| Crystal | Symmetry | System | Functional | Remark | Result |
|---|---|---|---|---|---|
| CaRh₃GaGe | P-6m2 | point defect Li(Ga), 1/6 substitution | r²SCAN+rVV10 | - | density of states within about 0.4 eV of the Fermi level 0.472 states/eV per atom |
| SrPt₃P | C2/m | - | SCAN+rVV10 | - | density of states within about 0.4 eV of the Fermi level 0.401 states/eV per atom |
| Ca₁₂GaAu₁₅ | R-3 | - | DFT-HSE06 | - | density of states within about 0.4 eV of the Fermi level 0.374 states/eV per atom |
| CoNi₃Cu₂Al₆ | P4mm | point defect Au(Ni) (site 2 of 3), doped with 16.7% gold | r²SCAN+rVV10 | - | density of states within about 0.4 eV of the Fermi level 0.298 states/eV per atom; spin polarisation near the Fermi level 1.56 %; net spin moment of the cell 1.361 μB; largest spin moment on one atom 0.757 μB |
| V6GeSb | Pm-3 | P substituting for Sb, 1 in 4 | DFT-HSE06 | doubtful: the cell isn't fully relaxed | density of states within about 0.4 eV of the Fermi level 0.646 states/eV per atom |
| Au₈Cu₄Bi | C2/m | - | r²SCAN+SOC | - | density of states within about 0.4 eV of the Fermi level 0.362 states/eV per atom |
| Ta2MoSe4Te2 | P3m1 | neutral Ta vacancy (site 1 of 2), 36-atom cell | HSE12s | doubtful: the cells may differ in a second way, such as a distortion that only some of them made, so their differences needn't come from the stated change | density of states within about 0.4 eV of the Fermi level 0.421 states/eV per atom |
| MgPtCuIn | F-43m | - | DFT-PBEsol | - | density of states within about 0.4 eV of the Fermi level 0.312 states/eV per atom |
| Pd₃S | Cmcm | point defect Te(S), doped with 12.5% tellurium | optPBE-vdW | - | density of states within about 0.4 eV of the Fermi level 0.608 states/eV per atom |
| Zr4Ta2C5 | C2/m | S substituting for C (site 2 of 3), 1 in 15 | HSEsol | - | density of states within about 0.4 eV of the Fermi level 0.237 states/eV per atom |
| Ca₂Ru₂O₇ | I4₁/amd | point defect Pd(Ru), 1/8 substitution | DFT-PBEsol | - | density of states within about 0.4 eV of the Fermi level 0.632 states/eV per atom |
| YGa₃Al₂ | P-3m1 | neutral point defect v(Ga) (14-fold site), supercell size: 36 atoms | DFT-HSE06 | - | density of states within about 0.4 eV of the Fermi level 0.298 states/eV per atom |